NiPd3Zn4As4 in P-43m, cubic was studied in HSEsol (remark: doubtful), where its energy of mixing from NiZnAs and PdZnAs in the F-43m structure equals -7.084 meV/atom.